ZnSnF6 (Fm-3m) by r2SCAN => mean Bader basin volume (Zn) 8.3 Å³, mean Bader basin volume (Sn) 9.2 Å³, mean Bader basin volume (F) 15.9 Å³
LaCu2Ga (P6_3/mmc) by r2SCAN => field gradient Vzz (La) -9.20 ×10²¹ V/m², field gradient's asymmetry (La) 0.00, quadrupole coupling size (La) 45.8 MHz, highest NQR line (La) 9.82 MHz, field gradient Vzz (Cu) 6.08 ×10²¹ V/m², field gradient's asymmetry (Cu) 0.00
Ba2GeSi2 (C2/m) by r2SCAN => states at the Fermi level per eV per atom of its element (Ba 5d) 0.37, states at the Fermi level per eV per atom of its element (Ge 4s) 0.077, states at the Fermi level per eV per atom of its element (Ge 4p) 0.23, states at the Fermi level per eV per atom of its element (Si 3p) 0.38
Cs2TlIBr2 (I4/mmm) by r2SCAN+rVV10 shifted to the HSE06 gap => refractive index at 589 nm (across c) 1.97, refractive index at 589 nm (along c) 1.87
CaYCuAu (Amm2) by r2SCAN => reflectance (450 nm) 46 %, reflectance (550 nm) 59 %, reflectance (633 nm) 68 %, reflectance (650 nm) 68 %
Cu5Au2Zn5 (C2/m) by r2SCAN => states at Fermi level with spin-orbit coupling 0.26 per eV per atom
Hf3Fe4Ge4 (Immm) by r2SCAN => electrons per atom (filled shells, Hf 5d) 3.2, band centre from the Fermi level (filled shells, Hf 5d) -2.74 eV, electrons per atom (filled shells, Fe 3d) 6.8, band centre from the Fermi level (filled shells, Fe 3d) -2.60 eV, electrons per atom (filled shells, Ge 4s) 1.3, band centre from the Fermi level (filled shells, Ge 4s) -9.70 eV
Ni2Pt8Ge (C2/m) by r2SCAN => calculated band gap 0.00 eV
AcPdScTe3 (P2_1/m) by r2SCAN+rVV10 => quadrupole coupling size (Sc) 5.49 MHz, highest NQR line (Sc) 1.14 MHz, field gradient Vzz (Ac) 13.7 ×10²¹ V/m², field gradient's asymmetry (Ac) 0.29
LaFeGe2 (P-1) by r2SCAN => volume 20.2 Å³/atom
BaSe2 (I4/mmm) by r2SCAN+SOC => valence spin splitting 0.00 meV, valence spin splitting coefficient α 0.00 eV Å, conduction spin splitting 0.00 meV, conduction spin splitting coefficient α 0.00 eV Å
Na5NbO5 (C2/c) by r2SCAN => energy above hull 0.0 meV/atom, cohesive energy 4.51 eV/atom, density 3.13 g/cm³
NbAgGa2 (P4/mmm) by r2SCAN => electrons per atom (filled shells, Ga 4p) 2.2, band centre from the Fermi level (filled shells, Ga 4p) -3.97 eV
Ca8InAl2 (Immm) by r2SCAN => mean Bader basin volume (Ca) 18.8 Å³, mean Bader basin volume (In) 69.5 Å³, mean Bader basin volume (Al) 65.9 Å³
Ag2ZrS3 (C2/m) by r2SCAN => elastic constant (C11) 105 GPa, elastic constant (C12) 45.9 GPa, elastic constant (C13) 35.4 GPa, elastic constant (C22) 89.3 GPa, elastic constant (C23) 28.1 GPa, elastic constant (C33) 50.0 GPa
Hf3Ti2Al (Cmmm) by r2SCAN => states at the Fermi level 0.79 per eV per atom